First-principles data

| Crystal | Symmetry | System | Functional | Result |
|---|---|---|---|---|
| ScSb | #194 | pressure: 0.5 GPa | N12 | DOS within ~0.2 eV of E$_{F}$ 0.273 states/eV per atom; Fermi-surface average of v$_{F}$ 5.250 10⁵ m/s |
| Y$_{3}$Ag$_{2}$Al | #123 | - | SCAN | DOS within ~0.2 eV of E$_{F}$ 0.522 states/eV per atom |
| PdCu$_{3}$ | #194 | - | HSE03 | DOS within ~0.2 eV of E$_{F}$ 0.254 states/eV per atom |
| Ta$_{5}$Pt$_{3}$ | #65 | - | optB88-vdW | DOS within ~0.2 eV of E$_{F}$ 0.775 states/eV per atom |